Computed values

## RhCl(PF₃)₂(ads) → Rh(PF₃)₂(ads) + Cl(ads) on Rh(211) at a Si precoverage of 4.5 nm⁻², supercell area of 1.78 nm²
harmonic transition-state theory on optB88-vdW//rev-vdW-DF2 results
remark: the same calculation in rev-vdW-DF2 missed its lab check on clean surfaces' barriers; the barrier may be far too high, as the path may not begin at the reactant's lowest pose; the barrier may be far too high, as the top wasn't joined to the reactant; no saddle, as the path falls straight to the products; may be too fast, as any rise to the separated fragments isn't counted
log10 of the reactive sticking coefficient at 300 °C: 0.0

## HfZrO<sub>4</sub> in No. 7, sulfur on the oxygen site, O site, 2 Hf + 2 Zr neighbours at a mean 2.19 Å, net moment 1 μB at charge +5 and 0 μB at charge +4, metastable form at charge +4
r²SCAN results
remark: it has rearranged away from the named sites; one charge is never the lowest (negative U); an unsure charge correction; a lower structure may be missing; from an extrapolated curve; such values missed their lab check
structural relaxation energy of the q = +5 state from the atomic positions of the q = +4 state: 1.39 eV